rutile-type ruthenium dioxide by DFT (r2SCAN) -> theoretical band gap 0.00 eV [experiment: band gap 0 eV (rutile, metallic, no gap)]
MoNi₉Sb₂ (P4/mmm) by MACE-MPA-0 (machine-learned potential) -> G_H 67.33 GPa, Hill Young's modulus E_H 178.3 GPa, elastic stiffness c11 256.8 GPa, elastic stiffness c12 134.8 GPa, elastic stiffness c13 130.2 GPa, elastic stiffness c33 223.9 GPa
delafossite PdCoO₂ (R3̄m), +2.4% shear strain between [1-100] and [0001] by DFT (r2SCAN) -> ⟨d_NN⟩ 1.921 angstrom, shortest bond length from Co to its first coordination sphere 1.895 angstrom, maximum distance from Co to its first-shell neighbors 1.900 angstrom
Mg₅PdIn₂ (I4/mmm), +1% biaxial strain in the (001) plane by DFT (r2SCAN) -> out-of-plane strain ε_⊥ for the (001) orientation -0.900 %
A7 phosphorus, -0.5% uniaxial strain along [1-100] by r²SCAN+D3(BJ) -> ⟨ε_⊥⟩ 0.127 %
CsRbLa₂O₄ (P6̄m2) by DFT (PBEsol) -> unit cell dimension a 3.721 angstrom, c-axis lattice parameter 13.26 angstrom, density 5.848 g/cm³, ⟨d_NN⟩ 2.594 angstrom
lead-tin yellow type I (Pnma) by DFT (r2SCAN) -> formation energy -1.35 eV/atom
Bi₃NbO₇ (C222₁), +0.8% biaxial strain in the (010) plane by DFT (PBEsol) -> effective mass of electrons 0.60 mₑ